{"formula": "wurtzite cadmium sulfide", "sg": "#186", "case": "Fe_Cd center", "xc": "HSE06 hybrid DFT", "d_NN(Fe–S) at q = +1 [Å]": 2.32, "magnitude of the Fe displacement from its lattice site for defect charge +1 [Å]": 0.02, "d_NN(Fe–S) at q = 0 [Å]": 2.39, "magnitude of the Fe displacement from its lattice site for defect charge 0 [Å]": 0.01}
{"formula": "3R-MoS2", "sg": "R3m", "case": "interstitial Fe", "xc": "HSE06 hybrid DFT", "d_NN(Fe–S) at q = +2 [Å]": 2.36, "d_NN(Fe–S) at q = +1 [Å]": 2.32}